First-principles data

Ta2IrAl3 intermetallic [P63/mmc, #194] by r²SCAN => density of states within about 0.4 eV of the Fermi level 0.512 states/eV per atom
strontium gold silicide SrAuSi [P-6m2, #187], lead replacing silicon, 1 in 8 by HSE06 => density of states within about 0.4 eV of the Fermi level 0.439 states/eV per atom
Ca4MgGa3 [P4/mmm], neutral Ga vacancy (site 2 of 3), 32-atom cell by PBEsol => density of states within about 0.4 eV of the Fermi level 0.519 states/eV per atom
Ta4GaC3 [P63/mmc] by LDA => density of states within about 0.4 eV of the Fermi level 0.297 states/eV per atom
CuNi2Ag3Al2 intermetallic [Pmm2, #25] by HSEsol => density of states within about 0.4 eV of the Fermi level 0.301 states/eV per atom
Ti2NbIn [Fm-3m] by r2SCAN+SOC => density of states within about 0.4 eV of the Fermi level 0.914 states/eV per atom
Pt8In intermetallic [I4/mmm, #139] by vdW-DF-C09 => density of states within about 0.4 eV of the Fermi level 0.996 states/eV per atom
Zr4GaSi [P4/mcc] by PBEsol => density of states within about 0.4 eV of the Fermi level 0.826 states/eV per atom, shear modulus (Hill average) 76.24 GPa, Young's modulus (Hill average) 189.9 GPa, elastic constant C11 195.8 GPa, elastic constant C12 80.82 GPa, elastic constant C13 88.25 GPa
LaMn2SiN [Cmcm, #63] by r²SCAN (remark: not the ground state) => density of states within about 0.4 eV of the Fermi level 0.660 states/eV per atom, spin polarisation near the Fermi level 15.25 %, largest spin moment on one atom 2.396 μB
hafnium tantalum carbide Hf3Ta4C7 [R-3m, #166], boron replacing carbon (site 4 of 4), 4.76% B by PBEsol => density of states within about 0.4 eV of the Fermi level 0.247 states/eV per atom
SrPb3 intermetallic [Pm-3m, #221] by SCAN => density of states within about 0.4 eV of the Fermi level 0.420 states/eV per atom
FeGa intermetallic [R-3m, #166], silicon replacing gallium (site 1 of 3), 1 in 13 by r²SCAN => density of states within about 0.4 eV of the Fermi level 0.446 states/eV per atom, spin polarisation near the Fermi level -54.93 %, net spin moment of the cell 29.95 μB, largest spin moment on one atom 2.651 μB